Simulation summary

Q: What does DD-r2SCAN give for a N atom occupying an O lattice site (N_{O}) in α-aluminum(III) oxide (#167) (M_tot = 1 μ_B at q = +2, M_tot = 0 μ_B at q = +1) (remark: the spin is unsure; such barriers missed their lab check, and real ones can be far lower)?
A: The Marcus barrier height for hole trapping at the defect with charge +1 is 0.01 eV.

Q: What does HISS give for the vacancy-Ca pair (v_{Ga}–Ca_{Ga}) in monoclinic gallium sesquioxide (at Ga sites with 4 O neighbors (average 1.84 Å) and 6 O neighbors (average 2.00 Å), spin moment 1 μB in the -1 charge state and 0 μB in the -2 charge state) (remark: one charge is never the lowest (negative U); the host also self-traps holes; such barriers missed their lab check, and real ones can be far lower)?
A: The Marcus barrier height for hole trapping at the defect with charge -2 is 0.23 eV.

Q: What does DD-r2SCAN give for the Ta-Ba pair (Ta_{Hf}–Ba_{Hf}) in m-hafnium(IV) oxide (total magnetic moment 1 μB for q = 0 and 0 μB for q = -1, metastable configuration at q = -1) (remark: one charge is never the lowest (negative U); the host also self-traps holes; such barriers missed their lab check, and real ones can be far lower)?
A: The Marcus barrier height for hole trapping at the defect with charge -1 is 0.02 eV.

Q: What does HISS give for Ga on Si's site in 3C-SiC (F-43m) (net spin 1 μB at charge 0 and 0 μB at charge -1) (remark: from an extrapolated curve; such barriers missed their lab check, and real ones can be far lower)?
A: The nonradiative electron capture barrier in the Marcus approximation, charge state 0 before capture is 1.72 eV, the ΔE_b for hole capture, q = -1 (classical, from potential energy curves along the configuration coordinate) is 0.01 eV and the Marcus barrier height for hole trapping at the defect with charge -1 is 0.00 eV.